Simulation summary

V2Mo7 in P-3m1, neutral V vacancy, 36-atom cell, Mo-rich
functional: r²SCAN
E_form: 3.47 eV

RaSrBr4 in R-3m, neutral Ra interstitial, 24-atom cell, from the pure elements
functional: MS0
remark: doubtful: it includes the strain energy of another functional's geometry
E_form: 2.27 eV

Mg3Pt12Ge in P4/mmm, #123, neutral Pt_Mg center (site 1 of 2), relative to the pure elements, supercell of 32 atoms
functional: r²SCAN
E_form: 2.47 eV

Na2Ti6O13 in C2/m, #12, neutral v_O center (site 2 of 7), relative to the pure elements, supercell of 42 atoms
functional: r²SCAN
E_form: 5.90 eV

UNI, neutral I vacancy in a sheet, 24-atom cell, from the pure elements
functional: GGA-PBEsol
E_form: 2.88 eV

La3InSn3 in P-1, neutral In vacancy, 28-atom cell, from the pure elements
functional: PET-OMat-S (machine-learned potential)
E_form: 0.88 eV

TaMnCo2 in Fm-3m, neutral Mn vacancy, 32-atom cell, from the pure elements
functional: GGA-PBEsol
E_form: 2.04 eV

Ba7Sb4O in C2/m, #12, neutral v_Sb center (7-fold site), relative to the pure elements, supercell of 36 atoms
functional: GGA-PBEsol
remark: doubtful
E_form: 3.03 eV

BaAl2Si2 in I4/mmm, #139, neutral v_Si center, relative to the pure elements, supercell of 25 atoms
functional: HSE
remark: doubtful: it includes the strain energy of another functional's geometry
E_form: 1.03 eV

Zr2PtNi3Si4 in P-4m2, #115, neutral Zr_Ni center (5-fold site), relative to the pure elements, supercell of 40 atoms
functional: HSE
remark: doubtful: it includes the strain energy of another functional's geometry
E_form: 4.98 eV

NbVRu2 in P4/mmm, #123, neutral Va_Nb center, relative to the pure elements, supercell of 32 atoms
functional: BLYP
remark: doubtful: it includes the strain energy of another functional's geometry
E_form: 1.25 eV

Hf3W3C4Si2 in P3m1, #156, neutral v_Hf center (site 3 of 3), relative to the pure elements, supercell of 48 atoms
functional: MACE-MPA-0 (machine-learned potential)
E_form: 6.02 eV

Ge5Si2 in Cm, #8, neutral v_Ge center (site 7 of 10), Ge-rich environment, 42 atoms per supercell
functional: LDA
remark: doubtful: it includes the strain energy of another functional's geometry
E_form: 2.79 eV

Sc5As4Se in I4/m, #87, neutral Sc_i center, relative to the pure elements, supercell of 30 atoms
functional: r²SCAN
E_form: 4.57 eV

CaMgCu in P31m, neutral Cu vacancy (next to 6 Ca and 3 Mg), 27-atom cell, from the pure elements
functional: HSE
remark: doubtful: it includes the strain energy of another functional's geometry
E_form: 0.41 eV

Ba2BiNbO6 in I4/m, #87, neutral v_Nb center, relative to the pure elements, supercell of 40 atoms
functional: HSE
remark: doubtful: it includes the strain energy of another functional's geometry
E_form: 11.58 eV

ordered In0.5Al0.5S in Pnma, #62, neutral v_Al center, relative to the pure elements, supercell of 32 atoms
functional: HSE
remark: doubtful: it includes the strain energy of another functional's geometry
E_form: 2.12 eV

ZrFe4P2 in P42/mnm, #136, neutral v_Fe center, relative to the pure elements, supercell of 28 atoms
functional: MACE-MPA-0 (machine-learned potential)
E_form: 1.17 eV

TaW3SSe7 in P3m1, #156, neutral Ta_W center (site 1 of 3), relative to the pure elements, supercell of 36 atoms
functional: r2SCAN+SOC
remark: doubtful: it includes the strain energy of another functional's geometry
E_form: -0.90 eV

ScZr12Al3 in P4/mmm, neutral Zr vacancy (site 1 of 5), 32-atom cell, from the pure elements
functional: r²SCAN
E_form: 2.38 eV

Ba2SrV2O8 in R-3m, #166, neutral Va_V center, relative to the pure elements, supercell of 26 atoms
functional: HSE
remark: doubtful: it includes the strain energy of another functional's geometry
E_form: 14.40 eV

Nb4Pd5 in I4/mmm, neutral Nb vacancy, 27-atom cell, Nb-rich
functional: OFR2
remark: doubtful: it includes the strain energy of another functional's geometry
E_form: 2.23 eV

YAgPd6O8 in Pm-3, #200, neutral Pd_i center, relative to the pure elements, supercell of 32 atoms
functional: MS-B86bl
remark: doubtful: it includes the strain energy of another functional's geometry
E_form: 3.64 eV

La2RuZn3 in R-3m, neutral Zn-on-La antisite, 24-atom cell, from the pure elements
functional: vdW-DF-cx
remark: doubtful: it includes the strain energy of another functional's geometry
E_form: 0.89 eV

Ti3VGe4Si4 in C2, #5, neutral Si_Ge center (next to 3 Ge, 2 Si, 2 Ti and 3 V), relative to the pure elements, supercell of 36 atoms
functional: r2SCAN+SOC
remark: doubtful: it includes the strain energy of another functional's geometry
E_form: -0.26 eV

Ag3GaAl2 in Pmmn, #59, neutral v_Al center, relative to the pure elements, supercell of 24 atoms
functional: mBEEF
remark: doubtful: it includes the strain energy of another functional's geometry
E_form: 0.76 eV

RuCo2Al3 in P4/mmm, neutral Al vacancy (8-fold site), 24-atom cell, from the pure elements
functional: HSE
remark: doubtful: it includes the strain energy of another functional's geometry
E_form: 4.66 eV

In7GaP8 in Fmm2, neutral P-on-In antisite (site 2 of 3), 32-atom cell, from the pure elements
functional: HSE
E_form: 2.86 eV

Ti3MoSi4 in Cmc21, #36, neutral B_i center, relative to the pure elements, supercell of 32 atoms
functional: MS-PBEl
remark: doubtful: it includes the strain energy of another functional's geometry
E_form: 1.21 eV

Ga6PAs4Sb in Pm, neutral Sb-on-As antisite (site 4 of 4), 24-atom cell, from the pure elements
functional: HSE
remark: doubtful: it includes the strain energy of another functional's geometry
E_form: 0.80 eV

W5MoIr5Cu in Pm, neutral W vacancy (site 1 of 5), 24-atom cell, from the pure elements
functional: r²SCAN
E_form: 3.16 eV

Cu6InO8Cl in Fm-3m, neutral He interstitial, 32-atom cell, from the pure elements
functional: PET-OMAD-S (machine-learned potential)
E_form: 0.94 eV